Computed values

## LaRu₂Ga₂B [P4/mmm]
DFT-PBEsol results
(ρλ)_ab: 28.52 10⁻¹⁶ Ω m²
ρ_0λ along c: 29.35 10⁻¹⁶ Ω m²
Poisson's ratio (Voigt–Reuss–Hill average): 0.222
longitudinal sound velocity v_l (polycrystalline): 5.862 km/s
isotropic aggregate V_S: 3.504 km/s
θ_D^el: 456.8 K

## In₃Te₄ [R-3m], +1% isotropic strain within the (0001) plane
SCAN+rVV10 results
cell volume per atom: 31.1 Å3/atom